Q: What does r2SCAN give for Hf2ZnIn intermetallic (P4/mmm, no. 123)?
A: The average Bader charge of Hf is 0.86 e, the average Bader charge of Zn is -0.77 e and the average Bader charge of In is -0.95 e.

Q: What does r2SCAN give for Au3In2Sb (Immm)?
A: The calculated Eg^SOC is 0.00 eV.